{"formula": "potassium indium molybdenum oxide (K₅InMo₄O₁₆)", "sg": "C2/c", "xc": "r²SCAN", "K 3p PDOS per atom integrated over occupied states": 6.0, "barycentre of the filled part of the K 3p band referenced to the valence band edge E_v [eV]": -10.91, "In 5s PDOS per atom integrated over occupied states": 0.5, "barycentre of the filled part of the In 5s band referenced to the valence band edge E_v [eV]": -5.10, "In 5p PDOS per atom integrated over occupied states": 0.7, "barycentre of the filled part of the In 5p band referenced to the valence band edge E_v [eV]": -3.54}